| Crystal | Case | Theory | Remark | Result |
|---|---|---|---|---|
| vapor-phase conversion of NbI₅ to Nb(N(CH₃)₂)I4 by ligand exchange with SiH₃N(CH₃)₂ (byproduct SiH₃I) | - | PW6B95-D3(BJ)//ωB97X-D3(BJ) | not checked against measurements | enthalpy of activation at 298 K (singlet pathway, from separated reactants) 30.4 kJ/mol |
| gas-phase abstraction Ru(chd)(CO)3 + OH → Ru(cyclo[CH2CHCHCHCHCH])(CO)3 + H2O | chd: 1,3-cyclohexadiene | ωB97M-V//ωB97X-D3(BJ) | this method missed its lab check on activation energies | activation enthalpy ΔH‡ at 298 K for the doublet pathway from isolated reactants -7.6 kJ/mol |
| gas-phase reaction Hf(NMe2)3(NiPr2) → Hf(NHiPr)(NMe2)3 + propene | - | r²SCAN-D4//PBE0-D3(BJ) | not checked against measurements | HTS − H_reactants at 298 K, single step 270.2 kJ/mol |
| gas-phase reaction GaH2(OH) → GaH + H2O | - | ωB97M(2)//PBE0-D3(BJ) | not checked against measurements | HTS − H_reactants at 298 K, single step 249.3 kJ/mol |